Computed values

Task: estimate the r2SCAN+D3(BJ) result for C5H3Cl2HgI2N (space group C2/c).
Answer: average electron effective mass 1.28 m0

Task: estimate the r²SCAN result for Al6Si5 (space group R-3c) (on the lattice of Al6Ge5).
Answer: average electron effective mass 0.27 m0

Q: What does mTASK give for AlMg2NaSeS3 (space group Cm, monoclinic) (+2% biaxial strain in the (010) plane)?
A: The average electron effective mass is 0.46 m0.

Task: estimate the LDA result for Nb2Li3S11 (space group C2/c, monoclinic).
Answer: average electron effective mass 1.33 m0

Task: estimate the BLYP result for HfSrBaS4 (space group Cmmm, orthorhombic) (-0.5% biaxial strain in the (001) plane) (remark: doubtful).
Answer: average electron effective mass 0.25 m0

Task: estimate the r2SCAN+D3(BJ) result for Al2Mg2Se5 (space group P-3m1, trigonal).
Answer: average electron effective mass 0.21 m0

Task: estimate the GLLB-SC result for HgZn3S4 (space group P3m1) (+2% biaxial strain in the (0001) plane, other dimensions held).
Answer: average electron effective mass 0.16 m0

Q: What does GLLB-SC give for 1T-PtS2?
A: The average electron effective mass is 0.32 m0.

Task: estimate the PBEsol result for scheelite-type VLuO4 (+0.8% uniaxial strain along [100]).
Answer: average electron effective mass 2.08 m0

Task: estimate the r²SCAN result for In3YLa2S6 (space group C2/m, monoclinic).
Answer: average electron effective mass 0.84 m0

Q: What does TASK give for InNF (space group C2/m)?
A: The average electron effective mass is 1.70 m0.

Task: estimate the r2SCAN+D4+SOC result for C13H10N4Te5 (space group C2, monoclinic) (+1.5% biaxial strain in the (010) plane) (remark: doubtful).
Answer: average electron effective mass 2.97 m0